reaction of aqueous OH⁻ with Si(SiH3)3-F (a cluster model of Si after halogen etching) that breaks the Si-F bond, no further explicit waters, etchant at 1 mol/L, associative path by ωB97M-V/C-PCM//B3LYP-D4 (remark: this method missed its lab check; with so few waters the separated reactants lie too high, so the etchant seems too reactive) → Gibbs energy of the reactant complex relative to the separated reactants (25 °C) 22.3 kJ/mol, Gibbs energy of the intermediate relative to the separated reactants (adduct, 25 °C) -108.6 kJ/mol, Gibbs energy of the second transition state relative to the separated reactants (Si-F breaks, 25 °C) -76.8 kJ/mol, Gibbs energy of the product complex relative to the separated reactants (25 °C) -97.6 kJ/mol
H3O⁺-assisted cleavage of the Si–O bond by HF in water for the Si(OH)2F-OSiH3 cluster model of SiO2, 3 further explicit waters, etchant at 1 mol/L, its parts already together, associative path by ωB97M-V/C-PCM//B3LYP-D4 (remark: this method missed its lab check) → Gibbs energy of the reactant complex relative to the separated reactants (25 °C) 26.7 kJ/mol, Gibbs energy of the first transition state relative to the separated reactants (Si-F forms and H transfer, 25 °C) 68.8 kJ/mol, Gibbs energy of the first intermediate relative to the separated reactants (adduct, 25 °C) 48.2 kJ/mol, Gibbs energy of the second intermediate relative to the separated reactants (adduct, 25 °C) 31.6 kJ/mol, Gibbs energy of the third transition state relative to the separated reactants (Si-O breaks, 25 °C) 42.1 kJ/mol, Gibbs energy of the product complex relative to the separated reactants (25 °C) 26.0 kJ/mol
reaction of HBr with Sn(OH)3–OSn(OH)3 (model compound for SnO2) that cleaves the Sn–O linkage in aqueous solution, 3 further explicit waters, etchant at 1 mol/L, its parts already together, a path on which the metal first binds the new group by r2SCAN-D4/SMD//B3LYP-D4 (remark: this method missed its lab check; includes the metal's uptake of water; the metal may hold too few waters; forms with a further bridge, which can be much lower, were left out) → Gibbs energy of the reactant complex relative to the separated reactants (25 °C) -94.0 kJ/mol, Gibbs energy of the first transition state relative to the separated reactants (Sn-Br forms and H transfer, 25 °C) -73.3 kJ/mol, Gibbs energy of the intermediate relative to the separated reactants (with the bond whole and a new group other than water on the metal, 25 °C) -137.7 kJ/mol, Gibbs energy of the second transition state relative to the separated reactants (Sn-O breaks, 25 °C) -89.9 kJ/mol, Gibbs energy of the product complex relative to the separated reactants (25 °C) -92.9 kJ/mol
aqueous F⁻ attack on cluster-modeled low-k organosilicate (Si(CH3)(OH)2-OSi(OH)3) with Si-O bond rupture, 3 further explicit waters, etchant at 1 mol/L, associative path by LC-ωPBE-D3(BJ)/SMD//B3LYP-D4 (remark: this method missed its lab check) → Gibbs energy of the reactant complex relative to the separated reactants (25 °C) 7.4 kJ/mol, Gibbs energy of the first transition state relative to the separated reactants (Si-F forms, 25 °C) 55.5 kJ/mol, Gibbs energy of the intermediate relative to the separated reactants (adduct, 25 °C) 42.5 kJ/mol, Gibbs energy of the second transition state relative to the separated reactants (Si-O breaks, 25 °C) 70.6 kJ/mol, Gibbs energy of the product complex relative to the separated reactants (25 °C) 45.6 kJ/mol
Ga–P bond cleavage in Ga(OH)2(H2O)-PH2 (GaP cluster model) by acetic acid in aqueous solution, 3 further explicit waters, etchant at 1 mol/L, a path on which the metal first binds the new group by r2SCAN-D4/SMD//B3LYP-D4 (remark: this method missed its lab check; includes the metal's uptake of water; the metal may hold too few waters) → Gibbs energy of the reactant complex relative to the separated reactants (25 °C) -21.8 kJ/mol, Gibbs energy of the first transition state relative to the separated reactants (Ga-O forms, 25 °C) 15.7 kJ/mol, Gibbs energy of the first intermediate relative to the separated reactants (with the bond whole and a new group other than water on the metal, 25 °C) -29.1 kJ/mol, Gibbs energy of the second transition state relative to the separated reactants (H transfer, 25 °C) 27.4 kJ/mol, Gibbs energy of the second intermediate relative to the separated reactants (with the bond whole and a new group other than water on the metal, 25 °C) -12.9 kJ/mol, Gibbs energy of the product complex relative to the separated reactants (25 °C) -28.6 kJ/mol
the aqueous cleavage of the Si-N bond of Si(NH2)3-NHSiF3 (a cluster model of silicon nitride) by F⁻, 3 further explicit waters, etchant at 1 mol/L, associative path by r2SCAN-D4/SMD//B3LYP-D4 (remark: this method missed its lab check) → Gibbs energy of the reactant complex relative to the separated reactants (25 °C) 18.1 kJ/mol, Gibbs energy of the first transition state relative to the separated reactants (Si-F forms, 25 °C) 48.9 kJ/mol, Gibbs energy of the intermediate relative to the separated reactants (adduct, 25 °C) 32.0 kJ/mol, Gibbs energy of the second transition state relative to the separated reactants (Si-N breaks, 25 °C) 70.6 kJ/mol, Gibbs energy of the product complex relative to the separated reactants (25 °C) 7.8 kJ/mol
oxidative attack of peracetic acid on the Ge–Si bond of Ge(SiH3)2(OH)–SiH3 (a cluster mimicking SiGe) in aqueous medium, 3 further explicit waters, etchant at 1 mol/L, multistep oxidation by ωB97M-V/C-PCM//B3LYP-D4 (remark: this method missed its lab check) → Gibbs energy of the reactant complex relative to the separated reactants (25 °C) 21.3 kJ/mol, Gibbs energy of the intermediate relative to the separated reactants (with the bond whole, 25 °C) 53.2 kJ/mol, Gibbs energy of the second transition state relative to the separated reactants (Ge-O forms, Ge-Si breaks and O-O breaks, 25 °C) 69.4 kJ/mol, Gibbs energy of the product complex relative to the separated reactants (25 °C) -424.1 kJ/mol
cleavage of the Si–H bond in SiH3-H by aqueous HF, 3 further explicit waters, etchant at 1 mol/L, associative path by ωB97M-V/C-PCM//B3LYP-D4 (remark: this method missed its lab check) → Gibbs energy of the reactant complex relative to the separated reactants (25 °C) 28.7 kJ/mol, Gibbs energy of the intermediate relative to the separated reactants (adduct, 25 °C) 94.6 kJ/mol, Gibbs energy of the product complex relative to the separated reactants (25 °C) -49.4 kJ/mol
H3O⁺-assisted cleavage of the Si–N bond by HF in water for the Si(CH3)(OH)2-NHSiH3 cluster model of SiCN, 3 further explicit waters, etchant at 1 mol/L, its parts already together, associative path by r2SCAN-D4/SMD//B3LYP-D4 (remark: this method missed its lab check) → Gibbs energy of the reactant complex relative to the separated reactants (25 °C) 4.6 kJ/mol, Gibbs energy of the first transition state relative to the separated reactants (Si-F forms and 2 H transfers, 25 °C) 23.2 kJ/mol, Gibbs energy of the first intermediate relative to the separated reactants (adduct, 25 °C) -8.9 kJ/mol, Gibbs energy of the second intermediate relative to the separated reactants (adduct, 25 °C) -3.3 kJ/mol, Gibbs energy of the product complex relative to the separated reactants (25 °C) -67.6 kJ/mol
the aqueous cleavage of the Si-O bond of SiF3-OSiF3 (a cluster model of SiO2) by HF2⁻, 3 further explicit waters, etchant at 1 mol/L, associative path by r2SCAN-D4/SMD//B3LYP-D4 (remark: this method missed its lab check) → Gibbs energy of the reactant complex relative to the separated reactants (25 °C) 2.7 kJ/mol, Gibbs energy of the first intermediate relative to the separated reactants (adduct, 25 °C) -26.0 kJ/mol, Gibbs energy of the second transition state relative to the separated reactants (Si-F forms and 4 H transfers, 25 °C) -7.8 kJ/mol, Gibbs energy of the second intermediate relative to the separated reactants (adduct, 25 °C) -52.9 kJ/mol, Gibbs energy of the third transition state relative to the separated reactants (Si-O breaks, 25 °C) -25.3 kJ/mol, Gibbs energy of the third intermediate relative to the separated reactants (adduct, 25 °C) -37.8 kJ/mol
aqueous cleavage of the Si-N bond of Si(NHSiH3)2F-NHSiH3 (a cluster model of silicon nitride) by HO2⁻ (keeping its O-O bond), 3 further explicit waters, etchant at 1 mol/L, associative path by PBE0-D3(BJ)/SMD//B3LYP-D4 (remark: this method missed its lab check) → Gibbs energy of the reactant complex relative to the separated reactants (25 °C) 16.9 kJ/mol, Gibbs energy of the first transition state relative to the separated reactants (Si-O forms, 25 °C) 35.2 kJ/mol, Gibbs energy of the first intermediate relative to the separated reactants (adduct, 25 °C) -7.0 kJ/mol, Gibbs energy of the second intermediate relative to the separated reactants (adduct, 25 °C) 27.6 kJ/mol, Gibbs energy of the third transition state relative to the separated reactants (Si-N breaks, 25 °C) 29.9 kJ/mol, Gibbs energy of the product complex relative to the separated reactants (25 °C) -25.9 kJ/mol
aqueous cleavage of the Si-O bond of Si(CH3)2-O in the ring Si(CH3)2O(SiH2O)2 (a cluster model of a low-k organosilicate) by acid hydrolysis with H3O⁺, 3 further explicit waters, etchant at 1 mol/L, direct path with no adduct by ωB97M-V/SMD//B3LYP-D4 (remark: this method missed its lab check; probably too high, as the hydronium must stay beside the bond) → Gibbs energy of the reactant complex relative to the separated reactants (25 °C) 36.3 kJ/mol, Gibbs energy of the transition state relative to the separated reactants (Si-O forms, Si-O breaks and 2 H transfers, 25 °C) 100.3 kJ/mol, Gibbs energy of the product complex relative to the separated reactants (25 °C) 42.2 kJ/mol
aqueous cleavage of the Si-O bond of Si(OSi(OH)3)F2-OSi(OH)3 (a cluster model of SiO2) by H3PO4, 3 further explicit waters, etchant at 1 mol/L, associative path by r2SCAN-D4/SMD//B3LYP-D4 (remark: this method missed its lab check) → Gibbs energy of the reactant complex relative to the separated reactants (25 °C) 0.4 kJ/mol, Gibbs energy of the intermediate relative to the separated reactants (adduct, 25 °C) 11.9 kJ/mol, Gibbs energy of the second transition state relative to the separated reactants (Si-O breaks and 2 H transfers, 25 °C) 35.4 kJ/mol, Gibbs energy of the product complex relative to the separated reactants (25 °C) 19.8 kJ/mol
aqueous-phase reaction of H3PO4 with SiH(SiH3)2-SiH3 (Si cluster model) that breaks the Si-Si bond, 3 further explicit waters, etchant at 1 mol/L, direct path with no adduct by r2SCAN-D4/SMD//B3LYP-D4 (remark: this method missed its lab check) → Gibbs energy of the reactant complex relative to the separated reactants (25 °C) 31.2 kJ/mol, Gibbs energy of the transition state relative to the separated reactants (Si-O forms, Si-Si breaks and 2 H transfers, 25 °C) 145.3 kJ/mol, Gibbs energy of the product complex relative to the separated reactants (25 °C) -25.6 kJ/mol
hydrolysis of the Si–O bond in the SiO2 cluster model Si(OH)3-OSi(OH)3 by H2O in aqueous solution, 1 further explicit water, in pure water, associative path by ωB97M-V/C-PCM//B3LYP-D4 (remark: this method missed its lab check) → Gibbs energy of the reactant complex relative to the separated reactants (25 °C) 3.6 kJ/mol, Gibbs energy of the first transition state relative to the separated reactants (Si-O forms, 25 °C) 54.5 kJ/mol, Gibbs energy of the intermediate relative to the separated reactants (adduct, 25 °C) 55.2 kJ/mol, Gibbs energy of the second transition state relative to the separated reactants (Si-O breaks and 2 H transfers, 25 °C) 110.7 kJ/mol, Gibbs energy of the product complex relative to the separated reactants (25 °C) 20.3 kJ/mol
the aqueous oxidation of the Ge-Si bond of Ge(SiH3)(OH)2-SiH3 (a cluster model of SiGe) by HO2⁻, 4 further explicit waters, etchant at 1 mol/L, multistep oxidation by ωB97M-V/C-PCM//B3LYP-D4 (remark: this method missed its lab check) → Gibbs energy of the reactant complex relative to the separated reactants (25 °C) 0.2 kJ/mol, Gibbs energy of the first transition state relative to the separated reactants (Si-O forms, 25 °C) 9.8 kJ/mol, Gibbs energy of the intermediate relative to the separated reactants (with the bond whole, 25 °C) -2.9 kJ/mol, Gibbs energy of the second transition state relative to the separated reactants (Ge-O forms, Ge-Si breaks, O-O breaks and H transfer, 25 °C) 3.7 kJ/mol, Gibbs energy of the product complex relative to the separated reactants (25 °C) -473.7 kJ/mol
the aqueous cleavage of the Ge-S bond of Ge(OH)3-SGeH3 (a cluster model of sulfur-passivated germanium) by HF with H3O⁺, 3 further explicit waters, etchant at 1 mol/L, its parts already together, associative path by r2SCAN-D4/SMD//B3LYP-D4 (remark: this method missed its lab check) → Gibbs energy of the reactant complex relative to the separated reactants (25 °C) 13.6 kJ/mol, Gibbs energy of the first intermediate relative to the separated reactants (adduct, 25 °C) 36.4 kJ/mol, Gibbs energy of the second transition state relative to the separated reactants (H transfer, 25 °C) 56.6 kJ/mol, Gibbs energy of the second intermediate relative to the separated reactants (adduct, 25 °C) 49.0 kJ/mol, Gibbs energy of the product complex relative to the separated reactants (25 °C) 38.1 kJ/mol
aqueous cleavage of the Si-C bond of Si(OH)3-CH2SiH3 (a cluster model of SiC or SiCO) by OH⁻ with N(CH3)4⁺, 3 further explicit waters, etchant at 1 mol/L, its parts already together, associative path by r2SCAN-D4/SMD//B3LYP-D4 (remark: this method missed its lab check) → Gibbs energy of the reactant complex relative to the separated reactants (25 °C) -21.1 kJ/mol, Gibbs energy of the first transition state relative to the separated reactants (Si-O forms, 25 °C) 43.3 kJ/mol, Gibbs energy of the intermediate relative to the separated reactants (adduct, 25 °C) 22.0 kJ/mol, Gibbs energy of the second transition state relative to the separated reactants (Si-C breaks and H transfer, 25 °C) 88.2 kJ/mol, Gibbs energy of the product complex relative to the separated reactants (25 °C) -99.7 kJ/mol
the aqueous cleavage of the Si-O bond of C8H24O4Si4 (SMILES C[Si]1(C)O[Si](C)(C)O[Si:1](C)(C)[O:2][Si](C)(C)O1, between its mapped atoms) by acid hydrolysis with H3O⁺, 3 further explicit waters, etchant at 1 mol/L, associative path by LC-ωPBE-D3(BJ)/SMD//B3LYP-D4 (remark: this method missed its lab check; probably too high, as the hydronium must stay beside the bond) → Gibbs energy of the reactant complex relative to the separated reactants (25 °C) 25.0 kJ/mol, Gibbs energy of the intermediate relative to the separated reactants (adduct, 25 °C) 89.2 kJ/mol, Gibbs energy of the second transition state relative to the separated reactants (Si-O breaks and H transfer, 25 °C) 98.3 kJ/mol, Gibbs energy of the product complex relative to the separated reactants (25 °C) 46.1 kJ/mol
the aqueous cleavage of the Si-Ge bond of SiHF2-GeH3 (a cluster model of SiGe) by HF2⁻, 3 further explicit waters, etchant at 1 mol/L, associative path by ωB97M-V/SMD//B3LYP-D4 (remark: this method missed its lab check) → Gibbs energy of the reactant complex relative to the separated reactants (25 °C) 27.0 kJ/mol, Gibbs energy of the first intermediate relative to the separated reactants (adduct, 25 °C) -6.8 kJ/mol, Gibbs energy of the second transition state relative to the separated reactants (Si-F forms and H transfer, 25 °C) 21.7 kJ/mol, Gibbs energy of the second intermediate relative to the separated reactants (adduct, 25 °C) 15.5 kJ/mol, Gibbs energy of the third transition state relative to the separated reactants (Si-Ge breaks, 25 °C) 28.6 kJ/mol, Gibbs energy of the third intermediate relative to the separated reactants (with the bond broken and a new group on the center, 25 °C) -9.5 kJ/mol
aqueous cleavage of the Si-N bond of Si(NH2)3-NH2 (a cluster model of silicon nitride) by H2O2 (keeping its O-O bond), 3 further explicit waters, etchant at 1 mol/L, associative path by ωB97M-V/C-PCM//B3LYP-D4 (remark: this method missed its lab check) → Gibbs energy of the reactant complex relative to the separated reactants (25 °C) 18.5 kJ/mol, Gibbs energy of the first transition state relative to the separated reactants (Si-O forms, 25 °C) 57.5 kJ/mol, Gibbs energy of the intermediate relative to the separated reactants (adduct, 25 °C) 3.1 kJ/mol, Gibbs energy of the second transition state relative to the separated reactants (Si-N breaks, 25 °C) 7.1 kJ/mol, Gibbs energy of the product complex relative to the separated reactants (25 °C) -40.2 kJ/mol
SiF3-NHSiH3 + H3O⁺ acid hydrolysis reaction in water (Si–N cleavage, silicon nitride cluster model), 3 further explicit waters, etchant at 1 mol/L, associative path by r2SCAN-D4/SMD//B3LYP-D4 (remark: this method missed its lab check; probably too high, as the hydronium must stay beside the bond) → Gibbs energy of the reactant complex relative to the separated reactants (25 °C) 33.4 kJ/mol, Gibbs energy of the first transition state relative to the separated reactants (Si-O forms, 25 °C) 49.0 kJ/mol, Gibbs energy of the first intermediate relative to the separated reactants (adduct, 25 °C) 41.8 kJ/mol, Gibbs energy of the second transition state relative to the separated reactants (2 H transfers, 25 °C) 40.9 kJ/mol, Gibbs energy of the product complex relative to the separated reactants (25 °C) -29.4 kJ/mol
aqueous cleavage of the Ga-O bond of Ga(OH)2(H2O)-OZn(OH)(H2O)2 (a cluster model of an oxide of In, Ga, Zn or Sn, such as IGZO or ITO) by acid hydrolysis with H3O⁺, 3 further explicit waters, etchant at 1 mol/L, hydrolysis by r2SCAN-D4/SMD//B3LYP-D4 (remark: this method missed its lab check; includes the metal's uptake of water; the metal may hold too few waters; forms with a further bridge, which can be much lower, were left out) → Gibbs energy of the reactant complex relative to the separated reactants (25 °C) -49.2 kJ/mol, Gibbs energy of the transition state relative to the separated reactants (Ga-O breaks, 25 °C) 14.9 kJ/mol, Gibbs energy of the product complex relative to the separated reactants (25 °C) -37.6 kJ/mol
the aqueous cleavage of the Sn-O bond of Sn(OH)3-OSn(OH)3 (a cluster model of SnO2) by Cl⁻, 3 further explicit waters, etchant at 1 mol/L, a path on which the metal first binds the new group by r2SCAN-D4/SMD//B3LYP-D4 (remark: this method missed its lab check; includes the metal's uptake of water; the metal may hold too few waters; forms with a further bridge, which can be much lower, were left out) → Gibbs energy of the reactant complex relative to the separated reactants (25 °C) -93.7 kJ/mol, Gibbs energy of the first transition state relative to the separated reactants (Sn-Cl forms, 25 °C) -71.9 kJ/mol, Gibbs energy of the intermediate relative to the separated reactants (with the bond whole and a new group other than water on the metal, 25 °C) -125.3 kJ/mol, Gibbs energy of the second transition state relative to the separated reactants (Sn-O breaks, 25 °C) -79.0 kJ/mol, Gibbs energy of the product complex relative to the separated reactants (25 °C) -85.1 kJ/mol
reaction of HCl with Si(OSiH3)F2–OSiH3 (model compound for SiO2) that cleaves the Si–O linkage in aqueous solution, 3 further explicit waters, etchant at 1 mol/L, its parts already together, associative path by LC-ωPBE-D3(BJ)/SMD//B3LYP-D4 (remark: this method missed its lab check) → Gibbs energy of the reactant complex relative to the separated reactants (25 °C) 23.7 kJ/mol, Gibbs energy of the first transition state relative to the separated reactants (Si-O forms, 25 °C) 62.0 kJ/mol, Gibbs energy of the first intermediate relative to the separated reactants (adduct, 25 °C) 53.8 kJ/mol, Gibbs energy of the second transition state relative to the separated reactants (Si-Cl forms and H transfer, 25 °C) 88.9 kJ/mol, Gibbs energy of the second intermediate relative to the separated reactants (adduct, 25 °C) 75.1 kJ/mol, Gibbs energy of the third transition state relative to the separated reactants (Si-O breaks, 25 °C) 93.5 kJ/mol
attack of aqueous F⁻ that breaks the Ge–Ge bond of the SiGe cluster model GeH(SiH3)2-GeH3, 3 further explicit waters, etchant at 1 mol/L, direct path with no adduct by PBE0-D3(BJ)/SMD//B3LYP-D4 (remark: this method missed its lab check) → Gibbs energy of the reactant complex relative to the separated reactants (25 °C) 35.4 kJ/mol, Gibbs energy of the first transition state relative to the separated reactants (Ge-F forms, Ge-O forms and Ge-Ge breaks, 25 °C) 158.8 kJ/mol, Gibbs energy of the intermediate relative to the separated reactants (with the bond broken and a new group on the center, 25 °C) 154.4 kJ/mol, Gibbs energy of the second transition state relative to the separated reactants (H transfer, 25 °C) 169.7 kJ/mol, Gibbs energy of the product complex relative to the separated reactants (25 °C) 92.9 kJ/mol
hydrolysis of the Si–O bond in SiH2(OSiH3)–OSiH3 (hydrogen silsesquioxane cluster model) in water, 3 further explicit waters, in pure water, associative path by ωB97M-V/SMD//B3LYP-D4 (remark: this method missed its lab check) → Gibbs energy of the reactant complex relative to the separated reactants (25 °C) 26.7 kJ/mol, Gibbs energy of the first intermediate relative to the separated reactants (adduct, 25 °C) 44.8 kJ/mol, Gibbs energy of the second transition state relative to the separated reactants (H transfer, 25 °C) 76.1 kJ/mol, Gibbs energy of the second intermediate relative to the separated reactants (adduct, 25 °C) 74.5 kJ/mol, Gibbs energy of the product complex relative to the separated reactants (25 °C) 31.0 kJ/mol
Ge–Ge bond scission by OH⁻ in water for the germanium model cluster GeH2F–GeH3, 3 further explicit waters, etchant at 1 mol/L, associative path by r2SCAN-D4/SMD//B3LYP-D4 (remark: this method missed its lab check) → Gibbs energy of the reactant complex relative to the separated reactants (25 °C) 32.1 kJ/mol, Gibbs energy of the first intermediate relative to the separated reactants (adduct, 25 °C) -4.5 kJ/mol, Gibbs energy of the second intermediate relative to the separated reactants (with the bond broken and a new group on the center, 25 °C) 55.9 kJ/mol, Gibbs energy of the third transition state relative to the separated reactants (H transfer, 25 °C) 63.3 kJ/mol, Gibbs energy of the product complex relative to the separated reactants (25 °C) -9.4 kJ/mol
the aqueous cleavage of the Si-O bond of Si(OSi(OH)3)2(OH)-OSi(OH)3 (a cluster model of SiO2) by HF with H3O⁺, 3 further explicit waters, etchant at 1 mol/L, its parts already together, associative path by r2SCAN-D4/SMD//B3LYP-D4 (remark: this method missed its lab check) → Gibbs energy of the reactant complex relative to the separated reactants (25 °C) 16.6 kJ/mol, Gibbs energy of the first transition state relative to the separated reactants (Si-F forms and H transfer, 25 °C) 59.8 kJ/mol, Gibbs energy of the intermediate relative to the separated reactants (adduct, 25 °C) 47.4 kJ/mol, Gibbs energy of the second transition state relative to the separated reactants (Si-O breaks and H transfer, 25 °C) 52.7 kJ/mol, Gibbs energy of the product complex relative to the separated reactants (25 °C) 9.8 kJ/mol
Si-Si oxidation in the SiH(SiH3)2-SiH3 silicon cluster model by Cl2(aq), 3 further explicit waters, etchant at 1 mol/L, one-step oxidation by LC-ωPBE-D3(BJ)/SMD//B3LYP-D4 (remark: this method missed its lab check) → Gibbs energy of the reactant complex relative to the separated reactants (25 °C) 27.9 kJ/mol, Gibbs energy of the transition state relative to the separated reactants (Si-Cl forms, Si-O forms, Si-Si breaks, Cl-Cl breaks and H transfer, 25 °C) 112.3 kJ/mol, Gibbs energy of the product complex relative to the separated reactants (25 °C) -351.0 kJ/mol
aqueous cleavage of the Si-O bond of Si(CH2SiH3)(OH)2-OSiH3 (a cluster model of a low-k film or a silane's monolayer) by HF2⁻, 3 further explicit waters, etchant at 1 mol/L, associative path by PBE0-D3(BJ)/SMD//B3LYP-D4 (remark: this method missed its lab check) → Gibbs energy of the reactant complex relative to the separated reactants (25 °C) 7.9 kJ/mol, Gibbs energy of the first transition state relative to the separated reactants (Si-F forms and H transfer, 25 °C) 68.6 kJ/mol, Gibbs energy of the first intermediate relative to the separated reactants (adduct, 25 °C) 40.1 kJ/mol, Gibbs energy of the second transition state relative to the separated reactants (3 H transfers, 25 °C) 78.3 kJ/mol, Gibbs energy of the second intermediate relative to the separated reactants (adduct, 25 °C) 46.5 kJ/mol, Gibbs energy of the third transition state relative to the separated reactants (Si-O breaks and H transfer, 25 °C) 62.3 kJ/mol
aqueous Si-Ge scission with H2F3⁻ as the etching species (Si(GeH3)(OH)2-GeH3 cluster for SiGe), 3 further explicit waters, etchant at 1 mol/L, associative path by ωB97M-V/C-PCM//B3LYP-D4 (remark: this method missed its lab check) → Gibbs energy of the reactant complex relative to the separated reactants (25 °C) 16.5 kJ/mol, Gibbs energy of the first transition state relative to the separated reactants (Si-F forms and H transfer, 25 °C) 47.8 kJ/mol, Gibbs energy of the first intermediate relative to the separated reactants (adduct, 25 °C) 26.7 kJ/mol, Gibbs energy of the second transition state relative to the separated reactants (2 H transfers, 25 °C) 37.3 kJ/mol, Gibbs energy of the second intermediate relative to the separated reactants (adduct, 25 °C) 33.6 kJ/mol, Gibbs energy of the third transition state relative to the separated reactants (Si-Ge breaks, 25 °C) 34.1 kJ/mol